We ran DFT (r2SCAN) on Mg2Fe2O5 (P-3m1) and found that its mean atomic volume is 11 A^3/atom. When Ta4Ni3PtB4 (Pm) is calculated with DFT (r2SCAN), the mean atomic volume is 11 A^3/atom. When triclinic SrBiVO5 (P1) is calculated with r²SCAN+rVV10, the mean atomic volume is 15 A^3/atom. When monoclinic Mn2Co4SiAs (P21/m) is calculated with DFT (r2SCAN), the mean atomic volume is 12 A^3/atom. When triclinic Sr2CuNiCoFeN4 (P-1) is calculated with DFT (r2SCAN), the mean atomic volume is 14 A^3/atom. When Ti3Ru3OsSb2 (R3m) is calculated with DFT (r2SCAN), the mean atomic volume is 16 A^3/atom. When monoclinic ZrTiO3 (Cc) is calculated with r²SCAN+U, the mean atomic volume is 12 A^3/atom. We ran DFT (r2SCAN) on monoclinic Hf4NiB (P2/m) and found that its mean atomic volume is 17 A^3/atom.